{"compound": "trigonal Sn3S4Se2", "space_group": "P3m1, no. 156", "method": "r2SCAN meta-GGA", "remark": "doubtful: it includes the strain energy of another functional's geometry", "E_rel (reference: P-3m1 ordering, 17% unlike pairs) [meV atom⁻¹]": 2.037}